First-principles data

ScNbB₄ (P6/mmm)
functional: r2SCAN, for the best-conducting or the mean polarisation
energy of the lowest plasmon for the best-conducting or the mean polarisation: 21.91 eV

Zn5TeSe4 (I-4m2)
functional: HSE
calculated least direct gap: 2.07 eV

Y₂PtTe₂ (R3̄m)
functional: r2SCAN+rVV10
density: 6.74 g/cm³
energy above competing phases: 364 meV/atom
cohesive energy: 5.14 eV/atom
states at Fermi level: 0.10 per eV per atom

IrSbSe (Pmn2₁)
functional: HSE
calculated least direct gap: 2.10 eV

CdAlSbTe (P3m1)
functional: r²SCAN
density: 5.04 g/cm³
energy above competing phases: 22 meV/atom
cohesive energy: 2.77 eV/atom

barium tantalum oxynitride (Pmc2₁)
functional: r²SCAN
net magnetic moment: 0.0 μB/atom

CaLaNiH₅ (I4mm)
functional: r²SCAN
energy above competing phases: 41 meV/atom
states at Fermi level: 0.11 per eV per atom

Rb₂Au₃Zn₃ (P3m1)
functional: r2SCAN+rVV10
volume: 27 Å³/atom

NaAsTe₂ (R3̄m)
functional: r2SCAN+rVV10
formation energy: -0.4 eV/atom

Li4Zn5Si3 (P-6m2)
functional: r2SCAN+rVV10
formation energy: -0.1 eV/atom

TaTc (Pm3̄m)
functional: r2SCAN, from the Fermi surface
mean plasma frequency: 5.41 eV

LaAlSi (I41md)
functional: r²SCAN
lowest plasma frequency of any direction: 1.32 eV
highest plasma frequency of any direction: 1.48 eV
root-mean-square Fermi velocity: 4.31 10⁵ m/s
resistivity times mean free path: 112.4 10⁻¹⁶ Ω m²
resistivity times mean free path, along the best axis: 106.1 10⁻¹⁶ Ω m²
resistivity times mean free path, along the worst axis: 127.7 10⁻¹⁶ Ω m²

ZrPtP (Pnma)
functional: GGA-PBEsol
density: 11.18 g/cm³
states at Fermi level: 0.40 per eV per atom

Mg₄Ti₄C₃O₅ (R3̄m)
functional: r²SCAN
formation energy: -2.2 eV/atom

palladium(II) sulfide (P4₂/mmc)
functional: r²SCAN
density: 6.10 g/cm³
energy above competing phases: 8 meV/atom
cohesive energy: 3.99 eV/atom
measured: PdS (P42/m): cohesive energy = 3.75 eV per atom (heats of formation); PdS (vysotskite, P42/m): density = 6.69 g/cm³

BaHg (Pm3̄m)
functional: GGA-PBE
density: 7.55 g/cm³
energy above competing phases: -89 meV/atom
cohesive energy: 1.58 eV/atom
states at Fermi level: 0.71 per eV per atom

scandium tantalate (Pnc2)
functional: r²SCAN
static dielectric constant: 24

NaPtAs (P2₁/c)
functional: HSE06, intrinsic part, bands filled at 300 K
spin Hall conductivity in HSE06: 124 ħ/e S/cm
spin Hall conductivity in HSE06 with the spin along its own flow: 151 ħ/e S/cm

LiReN₂ (P6₃/mmc)
functional: r²SCAN
formation energy: -0.7 eV/atom

BaTiN2 (P4/nmm)
functional: r2SCAN+rVV10
net magnetic moment: 0.0 μB/atom

LaAgSeCl₂ (Cmcm)
functional: HSE
calculated band gap: 3.4 eV

Sr2Zn3 (Immm)
functional: GGA-PBEsol
volume: 25 Å³/atom

silver niobium oxide (R3c)
functional: r2SCAN+rVV10
density: 6.82 g/cm³
energy above competing phases: -6 meV/atom
cohesive energy: 5.82 eV/atom
measured: AgNbO3 (phase not stated): density = 6.8 g/cm³ (theoretical (X-ray) density)

Ga₂Si₂O₇ (P1̄)
functional: r2SCAN, of the electrons alone, at long wavelengths
refractive index: 1.737
birefringence: 0.040

YRuSi₃ (I4mm)
functional: PBEsol, quasi-harmonic to first order
mean linear thermal expansion at 300 K by PBEsol: 9.1 10⁻⁶/K
mean linear thermal expansion from 300 to 1000 K by PBEsol: 9.8 10⁻⁶/K
mean Grüneisen parameter at 300 K by PBEsol: 1.59
thermal pressure coefficient at 300 K by PBEsol: 3.52 MPa/K

W2Os2Al11 (P-1)
functional: r²SCAN
volume: 15 Å³/atom

Ir₂FeAl (Fm3̄m)
functional: r²SCAN
net magnetic moment: 1.1 μB/atom

Th3AlSi3H2 (P-62m)
functional: r²SCAN
formation energy: -0.6 eV/atom

Sr3Cu3Zn (R3m)
functional: r2SCAN, from the optical spectrum
plasma energy of the free electrons: 4.05 eV

β-gallium oxyhydroxide (Pmn2₁)
functional: r²SCAN
hydrostatic piezoelectric coefficient: 8.4 pC/N
least principal strain coefficient in a field along the polar axis: -3.6 pC/N
largest piezoelectric shear coefficient: 9.7 pC/N
largest coupling of a shear thickness vibration: 7.4 %

CdSb (Pbca)
functional: r2SCAN+rVV10
net magnetic moment: 0.0 μB/atom

Pa₃Pt₂P₃ (R3m)
functional: r²SCAN
formation energy: -1.3 eV/atom